First-principles data

With HSE06 (VASP, free layers: 2, layers: 4), we obtain for oxygen on a monolayer of Pd on Ru(0001) at +0.8% strain a O adsorption energy from 1/2 to 1 ML of 1.55 eV.
With r2SCAN (VASP, relaxed, cells: 2, spin orbit: False), we obtain for As for Si in plane 4 (site 1, with 4 Si as neighbours) at a contact of amorphous Pt0.50Si0.50 on Si, sample 3 a segregation energy from the bulk of -0.86 eV, a shift of the electron barrier of -0.961 eV and a volume added by the dopant of 2.95 Å³.
Calculations on the B-for-Si substitution in layer 4 of a-Ti0.62(Si,Ge)0.38/Si0.5Ge0.5 interface sample 1 (site 2, NN: 2 Ge + 2 Si) with HSE06 with spin–orbit coupling yield a segregation energy from the bulk of -0.35 eV and a shift of the electron barrier of 0.750 eV.
With HSE06 (VASP, free layers: 2, layers: 4), we obtain for oxygen on Cu(111) at +0.5% strain a O adsorption energy at 1/4 ML of -1.45 eV, a O adsorption energy from 1/4 to 1/2 ML of 0.26 eV and a change in work function at 1/4 ML of 1.12 eV.
Calculations on the titanium (0001) surface with adsorbed O from an O2 exposure of 300 × 10⁻⁶ Torr·s at 600 K with kinetic Monte Carlo on BEEF-vdW (VASP) yield an oxygen coverage of 1 ML.
With r2SCAN (our DFT code, on a learned potential's structure, coarse mesh), we obtain for a (10-15) grain boundary in Ru with C in hole 1 and C in hole 3 and O for its tight atom a segregation energy per defect of -1.39 eV.
With HSE06 with spin–orbit coupling, we obtain for the B-doped a-Ti0.33Si0.67/Si contact (sample 4, dopant on Si site 4 in plane 3, with 4 Si neighbors) a segregation energy from the bulk of -0.26 eV and a shift of the electron barrier of 0.740 eV.
Calculations on Se hopping along Si⁰-Si²⁺-Ge(for O) at a Si(001)/SiO2 interface, model B (entry 45: Si-Si 2.33 Å, Si-O-Si 149°) at +1.0% strain with r2SCAN (VASP, on a learned potential's structure, mesh: 2, spin orbit: False) yield a formation energy relative to the atom in crystalline Si of -1.34 eV.
With HSE06 (our DFT code, free layers: 2, k points: 12, layers: 4, spin orbit: True), we obtain for the +0.5%-strained Ir(1 ML)/Pd(111) surface with adsorbed oxygen a O adsorption energy at 1/4 ML of -2.51 eV and a change in work function at 1/4 ML of 0.27 eV.
With r2SCAN, we obtain for C_Si at the a-Ti0.50(Si,Ge)0.50/Si0.5Ge0.5 contact (sample 13, plane 1, site 2, neighbors: 2 Ti, 2 Ge, 1 Si) a volume added by the dopant of -7.34 Å³, an energy left once the dopant is taken out of 0.00016 eV and a volume change left once the dopant is taken out, in size of 0.072 Å³.
With r2SCAN, we obtain for the S-for-Ge substitution at plane 5, site 6 (1 Ge + 3 Si coordination) in wide sample 3 of the a-Ti0.50(Si,Ge)0.50-on-Si0.5Ge0.5 contact a volume added by the dopant of 0.381 Å³, an energy left once the dopant is taken out of 0.0013 eV and a volume change left once the dopant is taken out, in size of 0.36 Å³.
Calculations on a (10-12) grain boundary in ruthenium doped substitutionally with sulfur at the site of large local atomic volume with LDA (CP2K, on a learned potential's structure, grid ry: 600, mesh ang: 28, transmission mesh ang: 130) yield a specific resistance of 0.706 fΩ m².
With CCSD(T) at the basis limit, we obtain for the CO-loss channel of F2(H3SiO)Si–OCF a barrier of 0.540 eV and a reaction energy of -2.490 eV.
Calculations on oxygen on a monolayer of Rh on Os(0001) at +3% strain with HSE06 (our DFT code, free layers: 2, k points: 16, layers: 4) yield a O adsorption energy at 1/4 ML of -1.84 eV and a change in work function at 1/4 ML of 0.53 eV.
With r2SCAN, we obtain for the O-decorated Ru (10-12) grain boundary (interstitial site 1 + loose substitutional site) a segregation energy per defect of -1.51 eV, a boundary energy of -1.82 J/m², an excess volume of 1.19 Å and a specific resistance of 0.885 fΩ m².
Calculations on silicon contacted by amorphous Ti0.50Si0.50 (wide sample 6) with the Si atom at site 5 of plane 1 (first neighbours: 1 Ti, 4 Si) replaced by P with r2SCAN (VASP, relaxed) yield a segregation energy from the bulk of -0.44 eV, a shift of the electron barrier of -0.051 eV and a volume added by the dopant of -4.04 Å³.
Calculations on the P-doped a-Pt0.50Si0.50/Si contact (sample 3, dopant on Si site 1 in plane 3, with 4 Si neighbors) with r2SCAN (our DFT code, on VASP's structure) yield a segregation energy from the bulk of -0.94 eV and a shift of the electron barrier of -0.578 eV.
With r2SCAN, we obtain for the Mo Σ9(114) grain boundary an excess volume of 0.292 Å and a specific resistance of 0.866 fΩ m².
With HSE06 (VASP), we obtain for the +0.8%-strained Ru/Pt/Pd(111) surface (one Ru layer) with adsorbed oxygen a O adsorption energy at 1/4 ML of -3.40 eV and a change in work function at 1/4 ML of -0.27 eV.
With r2SCAN (VASP, on a learned potential's structure, cutoff ev: 450, mesh ang: 32), we obtain for the Cu Σ11(332) grain boundary with C at interstitial site 1 and O substituted at the loose site a segregation energy per defect of -0.87 eV.
With r2SCAN (VASP, on a learned potential's structure, cutoff ev: 450, mesh ang: 32), we obtain for a Σ = 5 (310) boundary in copper containing sulfur in interstitial void 1 a segregation energy per defect of -0.73 eV.
With HSE06 with spin–orbit coupling, we obtain for the In-doped a-Ti0.33Si0.67/Si contact (sample 2, dopant on Si site 4 in plane 3, with 4 Si neighbors) a segregation energy from the bulk of -1.08 eV and a shift of the electron barrier of 0.442 eV.
With the mean of r2SCAN and BEEF-vdW, we obtain for O on Ir–Os–Ir(111) under +1% strain a O adsorption energy at 1/4 ML of -1.46 eV, a change in work function at 1/4 ML of 0.45 eV and an energy of swapping the top two layers under oxygen of -0.043 eV/atom.
With BEEF-vdW (VASP, hop ceiling: 0.01), we obtain for the iridium (111) surface with adsorbed O from an O2 exposure of 30 × 10⁻⁶ Torr·s at 200 K an adsorption energy of the last O atoms of -1.14 eV and a mean O adsorption energy of -1.29 eV.
With r2SCAN (VASP, relaxed, k points: 4, spin orbit: False), we obtain for Sb for Si in the film (site 4, with 7 Ti and 3 Si as neighbours) at a contact of amorphous Ti0.50Si0.50 on Si, sample 3 a segregation energy from the bulk of 0.59 eV, a shift of the electron barrier of 0.02 eV and a volume added by the dopant of 8.75 Å³.
With CCSD(T) at the basis limit, we obtain for the insertion Al(GeH3) + H3Si–GeH3 → H3Si–Al(GeH3)–GeH3 an insertion barrier of 33.32 kJ/mol and a reaction energy of -130.62 kJ/mol.
Calculations on the +4%-strained Pt(1 ML)/Os(0001) surface with adsorbed oxygen with r2SCAN (our DFT code, four layers) yield a O adsorption energy from 1/2 to 1 ML of 0.44 eV.
Calculations on a Σ9(221) grain boundary in Cu with O in hole 1 with r2SCAN (CP2K, on a learned potential's structure, mesh ang: 28, transmission mesh ang: 130) yield a specific resistance of 0.819 fΩ m².
Calculations on a Σ11(332) grain boundary in Mo with substitutional S at both the loose and tight sites with r2SCAN (VASP, on a learned potential's structure, cutoff ev: 450, mesh ang: 32, semicore: True) yield a segregation energy per defect of -1.79 eV.
Calculations on oxygen on the (0001) face of ruthenium subjected to -2.5% strain with the mean of r2SCAN and BEEF-vdW yield a O adsorption energy at 1/4 ML of -2.70 eV, a O adsorption energy from 1/4 to 1/2 ML of -2.16 eV, a O adsorption energy from 1/2 to 1 ML of -1.46 eV, a change in work function at 1/4 ML of 0.26 eV and an energy of swapping the top two layers under oxygen of 0.00 eV/atom.
With LDA (VASP, on a learned potential's structure, mesh ang: 32), we obtain for a Σ11(113) grain boundary in Rh with substitutional Si at the loose site a segregation energy per defect of -0.33 eV.
Calculations on As_Si in the film at the a-Ti0.50Si0.50/Si interface (sample 1, site 9, neighbors: 6 Ti, 3 Si) with r2SCAN (our DFT code, unrelaxed, k points: 4) yield a segregation energy from the bulk of -0.5 eV and a shift of the electron barrier of -0.001 eV.